{"compound": "zincblende BN", "system": "Si–vacancy defect pair (Si_B–Vac_N), charge -1, spin 1/2, about C1 symmetry, nucleus: B with 3 N at 1.54 to 1.56 Å and 1 Si at 2.14 Å, with the most spin", "method": "r2SCAN on HSE06 geometries", "remark": "in a test radical the isotropic part was over 25% off the all-electron value", "isotropic component of the boron-11 hyperfine interaction [MHz]": 212, "dipolar hyperfine coupling T of ¹¹B (A∥ = a_iso + 2T) [MHz]": 29.6}
{"compound": "4H-SiC", "space_group": "#186", "system": "B–P defect pair (B_C–P_C), 4H polytype, charge +1, spin 1/2, on the quasi-cubic site of C and the quasi-cubic site of C, about C1 symmetry, nucleus: B with 4 Si at 1.93 to 2.01 Å, part of the defect and with the most spin", "method": "DD-PBE0 on HSE06 geometries", "isotropic component of the boron-11 hyperfine interaction [MHz]": 11.3, "dipolar hyperfine coupling T of ¹¹B (A∥ = a_iso + 2T) [MHz]": 21.5, "nuclear quadrupole coupling constant of ¹¹B [MHz]": 1.89, "atomic spin population (Voronoi partitioning) [electrons]": 0.306}
{"compound": "AlN", "system": "B–Sc defect pair (B_Al–Sc_Al), charge +1, spin 1/2, about Cs symmetry, nucleus: B with 3 N at 1.48 to 1.53 Å, part of the defect, 2.77 Å from the atom with the most spin", "method": "hybrid DFT (HSE06)", "remark": "in a test radical the isotropic part was over 25% off the all-electron value", "isotropic component of the boron-11 hyperfine interaction [MHz]": 0.16, "dipolar hyperfine coupling T of ¹¹B (A∥ = a_iso + 2T) [MHz]": 0.68}